Simulation summary

The etch step (*C)2(*CH)CH + HCl(g) → (*C)2CHCl + *CH2 (HCl breaking the C-C dimer bond) on diamond(100)-(2×1) with 1 H per dimer carbon (2 per dimer) (1.01 nm² cell) was studied in r2SCAN+rVV10 (remark: charges from the smooth valence density), where its net charge of the gas-derived atoms from Bader analysis of the adsorbed product state equals -0.30 e.

Within r2SCAN+rVV10, the etch step (*Si)3CH + F2(g) → (*Si)2CHF + *SiF (F2 breaking the C-Si back bond) on H/4H-SiC(000-1) at a coverage of one H on every surface C site (0.98 nm² cell) (remark: on the hexagonally stacked one of this polytype's two terraces; charges from the smooth valence density) is found to have a total Bader charge of the atoms that came from the gas (after the step, with any gaseous product gone) of -1.50 e.